r²SCAN+rVV10 predicts that the band of the rock of CH3 bonded to C (mixed with the rock of CH2 bonded to C and N; the 2nd highest in wavenumber of 3 such; one mode per cell) at the reacting site after the step O-H* + SiMe3(NEt2) → O-SiMe2(NEt2)* + CH4 on (101)-oriented alpha-cristobalite SiO₂ with 4.9 Q3 Si-OH surface sites per nm² (1.6 nm² per periodic cell) (remark: the product may have lower forms) has a relative contribution of the named vibration to the band of 47 %.